DFT results

non-crystalline InGaZnO₄ formed by cooling at 270 kelvin per picosecond, O atom (bonded to 2 In and 2 Ga; 3.82 Å from the defect) at interstitial H (charge -1; as a hydroxyl; nearest metals In at 2.6 Å, In at 2.7 Å, Ga at 2.8 Å, In at 2.8 Å and In at 3.0 Å) | HSE06 on r2SCAN geometries (remark: such values missed their lab check; a learned potential made the glass; metals trap two of the electrons, and in HSE06 such forms are almost never as stable as charge +1; includes a lasting rearrangement of the glass) | electric quadrupole coupling constant C_Q of the O-17 nucleus 3.49 MHz
SiCl₄ adsorption complex on hydroxylated rutile SnO₂(110) (4.7 terminal OH/nm², 4.7 bridging OH/nm²), non-dissociative adsorption, θ = 0.78 nm⁻² | r2SCAN+rVV10 | adsorbate net charge from Bader analysis 0.01 e | shift in the local vacuum level above the surface upon adsorption 0.00 eV
gaseous CF2=CH, name: 2,2-difluorovinyl radical | binary-encounter-Bethe (BEB) theory on Hartree-Fock orbitals with an ωB97M-V threshold (remark: not checked against measurements) | total electron-impact ionization cross section at 12 eV 0.0752 Å² | total electron-impact ionization cross section at 15 eV 0.399 Å² | total electron-impact ionization cross section at 20 eV 0.995 Å² | total electron-impact ionization cross section at 30 eV 2.56 Å² | total electron-impact ionization cross section at 50 eV 4.34 Å² | total electron-impact ionization cross section at 70 eV 5.05 Å²
gas-phase ion-pair formation e⁻ + AlMe3(SMe2) → AlMe3⁻ + Me2S⁺ + e⁻ | ωB97M-V//ωB97X-D3(BJ) (remark: not checked against measurements) | thermochemical threshold at 0 K 9.47 eV
a free-standing (101) film of 4 cation layers cut from polar orthorhombic (Pca21) ZrO2, polar axis c, with 3 H2O taken up on each face and 1 × (H⁺ taken off on the positive face and H⁺ added on the negative face) per 37 Å² cell | HSE06 on r2SCAN+rVV10 geometries (remark: not checked against measurements; sensitive to the arrangement of H; the k-mesh can miss a band edge) | electron affinity from the bulk CBM at the positive polar surface 0.77 eV | χ (bulk CBM, P⁻ surface) 1.10 eV
fluorinated bixbyite Y₂O₃(111), F areal density 3.1 × 10¹⁴ cm⁻², reaction Y(CH3)* + 2 F* → Y vacancy + YF2(CH3)(g) at a top Y atom (originally bonded to 3 O and 3 F), simulation cell with a 1.94 nm² cross-section parallel to the surface | HSE06-D3(BJ)//r2SCAN+rVV10 (remark: not checked against measurements) | E_des of the etch product 8.28 eV
rhodium silicide (RhSi) (No. 62), (101) facet, outer planes as cut: Si/Si/Si/Si at depths of 0.0/0.5/1.6/2.0 Å, axes: 5.6 × 3.1 × 6.4 Å | r2SCAN+rVV10//rev-vdW-DF2 (remark: not checked against measurements; the surface reconstructs far from this termination) | work function φ 4.90 eV
the gas-phase dissociative ionization e⁻ + AlMe3(SMe2) → AlMe3 + Me2S⁺ + 2 e⁻ | B2GP-PLYP-D3(BJ)//ωB97X-D3(BJ) (remark: not checked against measurements) | thermochemical threshold at 0 K 9.27 eV
gaseous SnHMe2⁺, singlet, cation of: hydridodimethyltin | ωB97X-D3(BJ) | Hirshfeld charge of the tin atom 0.89 e | Hirshfeld net atomic charge of the lone H substituent at the central Sn -0.02 e | net Hirshfeld charge of each methyl (CH3) ligand 0.07 e
zinc(II) oxide (ZnO), substitutional nitrogen on the oxygen site paired with substitutional nitrogen on the oxygen site, charge +1, spin 1/2, about C1 symmetry, nucleus: Zn with 3 O at 1.95 to 2.00 Å and 1 Zn at 2.57 Å, 5.25 Å from the atom with the most spin | DD-PBE0 on HSE06 geometries (remark: this charge is never the stable one; the isotropic part lacks core polarization) | isotropic hyperfine coupling constant of ⁶⁷Zn 30.2 MHz | axial hyperfine parameter b(⁶⁷Zn) (where A∥ = a + 2b) 0.86 MHz
CaPd2P2 (I4/mmm), (100) top surface, current along [010], single crystal with fully diffuse surfaces | r2SCAN + a Boltzmann size-effect model (remark: not checked against measurements; its bulk resistivity comes from a calculation that missed its lab check) | square-wire resistivity at 295 K and 5 nm linewidth 66.1 μΩ cm | square-wire resistivity at 295 K and 10 nm linewidth 48.8 μΩ cm | square-wire resistivity at 295 K and 20 nm linewidth 39.7 μΩ cm
Ge(111), with one H on each top Ge atom, etch step (*Ge)3GeH + H2O(g) + H2O(g) → (*Ge)2GeH(OH) + *GeH + H2O(g) (H2O breaking the Ge-Ge back bond, with a second H2O as the proton's relay), 1.25 nm² cell | rev-vdW-DF2//r2SCAN+rVV10 (remark: r2SCAN+rVV10 missed its lab check on barriers) | activation barrier relative to the adsorbed reactants 2.43 eV | relative TS energy (separated reactants = 0) 1.95 eV | reverse barrier from the adsorbed products 1.28 eV | effective activation energy Ea,eff (largest rise from any state to any subsequent state, desorption included) 2.43 eV
a-Si₃N₄ slab terminated by NH₂ (4.3 nm⁻²) and NH (4.3 nm⁻²), reaction AsH3 → AsH2* + H* (with the H going to the surface's N, opening one of the surface's Si-N bonds), cell footprint 1.16 nm² | HSE06-D3(BJ)//r2SCAN+rVV10 (remark: not checked against measurements; its edge-sharing tetrahedra may be unusually reactive; one patch of a glass that a learned potential made; the slab has a lower form) | ΔEr for forming the adsorbed products from the non-interacting reactants -0.28 eV
Na single atom on pristine 1H-phase WS₂ monolayer, free-standing | HSE06+rVV10 on r2SCAN+rVV10 geometries (remark: the same calculation in r2SCAN+rVV10 missed its lab check) | E_ads at the most favorable site, referenced to the isolated atom, positive for binding 0.96 eV | ETS (through-sheet penetration, free atom = 0) 7.88 eV
monoclinic hafnium dioxide, substitutional arsenic on the oxygen site, -1 charge state, on the oxygen site with 3 hafnium neighbors between 2.04 and 2.14 Å | r2SCAN (remark: such values missed their lab check) | initial-state chemical shift of the oxygen 1s binding energy for one atom 2.7 Å from the centre of the defect, referenced to the perfect lattice -0.49 eV | initial-state O 1s core-level binding-energy shift relative to the perfect crystal (single atom 2.8 Å from the defect center, lower value of the 2 inequivalent sites at that distance) -0.43 eV | O 1s BE(defective) − BE(pristine), initial state only, 2-atom mean for the higher-valued of 2 kinds of site at 2.8 Å from the defect centre -0.31 eV | initial-state EB(defective) − EB(pristine) for O 1s, averaged over 2 atoms 2.9 Å from the defect center -0.36 eV | initial-state chemical shift of the oxygen 1s binding energy for one atom 3.0 Å from the centre of the defect, referenced to the perfect lattice -0.14 eV | initial-state chemical shift of the oxygen 1s binding energy for one atom 3.1 Å from the centre of the defect, referenced to the perfect lattice -0.20 eV
bare (110) face of molybdenum, reaction [C5H7O2]* + Mo(CO)6 → [C5H7O2]Mo(CO)5* + CO at a full inhibitor layer of acetylacetone (enol) (bound by Hacac → C5H7O2* + ½ H2; 3.3 per nm²), cell footprint 1.54 nm² | r2SCAN+rVV10 (remark: an unconfirmed saddle) | r‡(Mo–O) for the reacting atoms 2.71 Å | r‡(Mo–C) for the reacting atoms 2.80 Å
CH₂CCH₂ adsorbed on the nitrogen-terminated (101̄1) face of epsilon-phase TaN | detailed balance with unit sticking on optB88-vdW//rev-vdW-DF2 (remark: the same calculation in rev-vdW-DF2 missed its lab check on binding energies) | log10 of the thermal desorption rate constant k_des in s⁻¹ at 200 °C -17.6 | log10 of the thermal desorption rate constant k_des in s⁻¹ at 300 °C -11.4 | log10 of the thermal desorption rate constant k_des in s⁻¹ at 400 °C -7.0
MgO (Fm-3m), B on Mg's site next to a vacancy of O, in its lowest form at each charge | r2SCAN (remark: not checked against measurements) | ε(+3/+2) − Ev 1.95 eV | rate of change with pressure of ET − EV for the (+3/+2) level -28 meV/GPa | pressure dependence of the (+3/+2) level depth below EC, d(EC − ET)/dP 89 meV/GPa
ruthenium metal (Ru) (No. 194), off-center substitutional H at the Ru site | RPBE (remark: not checked against measurements) | formation energy relative to the most stable H site 2.18 eV
rock salt AlN with B on 16.7% of the cation sites, stress-free, one quasi-random Al40B8N48 cell | HSE06 on r2SCAN+rVV10 geometries (remark: not checked against measurements) | VBM position with the wurtzite VBM as zero, anion-aligned -0.05 eV | CBM relative to wurtzite CBM (aligned at the anions) -0.14 eV
short-circuited Ni/o-Hf₀.₅Zr₀.₅O₂/Ni heterostructure (polar Pca2_1 phase, all layers (001)-oriented), 8 cation layers, ordered cation arrangement, fcc nickel pseudomorphic to the film, single ferroelectric domain, abrupt junctions, P relative to centrosymmetric cubic fluorite | RPBE on r2SCAN+rVV10 geometries (remark: the same calculation in r2SCAN+rVV10 missed its lab check; includes any change in the interface's bonding) | electron barrier with polarization pointing away from the electrode minus that with it pointing toward the electrode -0.17 eV
CH₄ adsorbed on the Si-terminated TiSi(210) surface (b < c < a) | detailed balance with unit sticking on r2SCAN+rVV10//rev-vdW-DF2 (remark: the same calculation in rev-vdW-DF2 missed its lab check on binding energies) | log10 of the thermal desorption rate constant k_des in s⁻¹ at 200 °C 11.5 | log10 of the thermal desorption rate constant k_des in s⁻¹ at 300 °C 11.9 | log10 of the thermal desorption rate constant k_des in s⁻¹ at 400 °C 12.1
the gas-phase dissociative electron attachment e⁻ + SnH(OH)2 → SnH(OH) + OH⁻ | r2SCAN-D4//ωB97X-D3(BJ) (remark: not checked against measurements) | thermochemical threshold at 0 K 0.87 eV
AlN(10-10), with one NH2 on each top Al and one H on each top N, band of the Al-N stretch of NH2 bonded to Al (mixed with the motion of the slab's own bonds; 2 modes per cell) at the reacting site before the step N-H* + Hf(NEtMe)4 → N-Hf(NEtMe)3* + HNEtMe, 0.9 nm² cell | PBEsol | harmonic freq. (intensity-weighted avg.) 693 cm⁻¹